Calculations on zinc at the aluminum position (Zn_Al) in α-alumina (charge +1, spin 1, about C3 symmetry, nucleus: Al with 6 O at 1.84 to 1.98 Å, 1.9 Å from the atom with the most spin, mean of 3 alike) with PBEsol on HSE06 geometries (remark: the sign means little, as η is near 1) yield a quadrupole coupling eQVzz/h of ²⁷Al of -1.87 MHz. Calculations on an aluminum-on-nitrogen antisite (Al_N) in w-aluminum nitride (charge -1, spin 1/2, about Cs symmetry, nucleus: Al with 3 N at 1.87 to 1.91 Å and 1 Al at 2.27 Å, 2.27 Å from the atom with the most spin, mean of 2 alike) with DD-PBE0 on HSE06 geometries yield a quadrupole coupling eQVzz/h of ²⁷Al of 2.65 MHz and a net spin on the atom (in its Voronoi cell) of 0.157 electrons.